{"compound": "gallium(III) antimonide", "system": "thin (110)-oriented layer, about 13 Å thick, with arsenic in place of the outermost antimony", "method": "rSCAN", "electron affinity [eV]": 4.25}
{"compound": "stannic sulfide", "space_group": "I4₁/amd, tetragonal", "system": "Al-on-Sn substitution (Al_Sn), 1 in every 8 substituted", "method": "PW91", "remark": "doubtful: it includes the strain energy of another functional's geometry", "substitution energy [eV]": -0.66}